{"formula": "trigonal Ba1 I1 O6 Rh1", "sg": "P312", "case": "+4.5% shear strain between [11-20] and [0001]", "xc": "hybrid DFT (HSE06)", "computed smallest direct gap [eV]": 3.578}